Calculated properties

Al$_{5}$InGa$_{2}$Te$_{4}$Se$_{4}$ [Pm] | r2SCAN+D3(BJ) | reciprocal of the direction-averaged inverse hole effective mass 0.356 m_0 | energy relative to the composition-weighted average of In$_{3}$GaTe$_{2}$Se$_{2}$ and Al$_{3}$GaTe$_{2}$Se$_{2}$ in their R3m forms -1.611 meV/atom
BaHBr2 [Pm] | rSCAN | reciprocal of the direction-averaged inverse hole effective mass 3.544 m_0
ordered MgSe$_{0.5}$Te$_{0.5}$ [P4/mmm] | HSEsol (remark: doubtful) | reciprocal of the direction-averaged inverse hole effective mass 0.353 m_0
Cs$_{2}$CdGeSO$_{3}$ [P1] | DFT-HSE06 (remark: doubtful) | reciprocal of the direction-averaged inverse hole effective mass 2.724 m_0
CaZnAsCl [R-3m] | DFT (LDA) | reciprocal of the direction-averaged inverse hole effective mass 0.301 m_0 | G$_{VRH}$ 25.76 GPa | VRH Young's modulus 64.95 GPa | second-order elastic constant C$_{11}$ 104.7 GPa | second-order elastic constant C$_{12}$ 37.25 GPa
AuBiTe$_{3}$ [Cmc2$_{1}$] | DFT-r2SCAN | reciprocal of the direction-averaged inverse hole effective mass 0.382 m_0
SiC3O8 [C2] | mTASK (remark: doubtful) | reciprocal of the direction-averaged inverse hole effective mass 2.840 m_0
RbSbTe2 [R3m] | DFT-PBEsol | reciprocal of the direction-averaged inverse hole effective mass 0.980 m_0 | G$_{VRH}$ 14.89 GPa | VRH Young's modulus 37.97 GPa | second-order elastic constant C$_{11}$ 46.15 GPa | second-order elastic constant C$_{12}$ 18.29 GPa
SnSi$_{3}$S$_{4}$Te$_{4}$ [P1] | LAK | reciprocal of the direction-averaged inverse hole effective mass 1.455 m_0 | median ħω of optical transitions 5.465 eV
K$_{2}$ThAu$_{2}$Te$_{4}$ [C2/m] | revTPSS | reciprocal of the direction-averaged inverse hole effective mass 0.447 m_0
BeZn3HgTe5 [P1] | DFT-PBEsol | reciprocal of the direction-averaged inverse hole effective mass 0.191 m_0 | energy relative to the composition-weighted average of BeZn$_{4}$Te$_{5}$ and BeHg$_{4}$Te$_{5}$ in their I-4 forms 2.998 meV/atom
Mg$_{4}$ZnSTeSe$_{3}$ [P1] | DFT-PBEsol | reciprocal of the direction-averaged inverse hole effective mass 0.531 m_0 | median ħω of optical transitions 5.544 eV | energy relative to the composition-weighted average of Mg$_{4}$ZnSSe$_{4}$ and Mg$_{4}$ZnSTe$_{4}$ in their P1 forms 13.61 meV/atom
InAlGaN3 [Pmn21] | DFT-PBEsol | reciprocal of the direction-averaged inverse hole effective mass 0.559 m_0 | energy relative to the composition-weighted average of InGa$_{2}$N$_{3}$ and InAl$_{2}$N$_{3}$ in their Pmn21 forms -7.187 meV/atom
Hg$_{2}$Zn$_{3}$CdS$_{2}$Se$_{4}$ [P1] | DFT-PBEsol (remark: doubtful: it relaxed to a cell whose proportions differ from the given one's by over 8%) | reciprocal of the direction-averaged inverse hole effective mass 0.121 m_0 | G$_{VRH}$ 21.54 GPa | VRH Young's modulus 57.81 GPa | highest zone-center phonon frequency of the computed cell 303.6 cm^-1 | energy relative to the composition-weighted average of HgZn$_{2}$SSe$_{2}$ and HgCd$_{2}$SSe$_{2}$ in their Cm forms 2.173 meV/atom | Voigt-Reuss-Hill Poisson ratio ν$_{VRH}$ 0.342
Cd$_{3}$Hg$_{2}$S$_{3}$Se$_{2}$ [C2] | r2SCAN+rVV10 | reciprocal of the direction-averaged inverse hole effective mass 0.174 m_0
In$_{3}$Al$_{2}$AsSb$_{4}$ [C2] | mBEEF | reciprocal of the direction-averaged inverse hole effective mass 0.104 m_0
Sc$_{2}$O$_{2}$ClBr [Pmm2], 2D form, 1 monolayer | N12 | reciprocal of the direction-averaged inverse hole effective mass 1.213 m_0
ZrBrCl [R3m], 2D form, thickness of 2 layers | rVV10 | reciprocal of the direction-averaged inverse hole effective mass 0.467 m_0
ordered Si$_{0.25}$Ge$_{0.75}$O$_{2}$ [P2$_{1}$2$_{1}$2] | DFT-r2SCAN | reciprocal of the direction-averaged inverse hole effective mass 2.829 m_0 | energy relative to the composition-weighted average of SiO$_{2}$ and GeO$_{2}$ in their P212121 forms 9.563 meV/atom
Ag2TeS3 [Cc] | TPSS (remark: doubtful) | reciprocal of the direction-averaged inverse hole effective mass 1.911 m_0
CrBO$_{4}$ [I-4] | MS1 (remark: doubtful) | reciprocal of the direction-averaged inverse hole effective mass 4.901 m_0
SrCaCd$_{2}$P$_{3}$ [Cm] | DFT-r2SCAN | reciprocal of the direction-averaged inverse hole effective mass 0.381 m_0 | energy relative to the composition-weighted average of Sr$_{2}$Cd$_{2}$P$_{3}$ and Ca$_{2}$Cd$_{2}$P$_{3}$ in their C2/m forms 7.089 meV/atom
CuSe2Cl [P21/c], sheet, 2 layers | r2SCAN+D3(BJ)-ATM | reciprocal of the direction-averaged inverse hole effective mass 0.979 m_0
Ba2CP2Br2 [C2/m] | DFT-PBEsol | reciprocal of the direction-averaged inverse hole effective mass 0.775 m_0 | G$_{VRH}$ 6.59 GPa | VRH Young's modulus 18.36 GPa | highest zone-center phonon frequency of the computed cell 1291 cm^-1 | Voigt-Reuss-Hill Poisson ratio ν$_{VRH}$ 0.392 | longitudinal sound velocity v$_{l}$ (polycrystalline) 3.131 km/s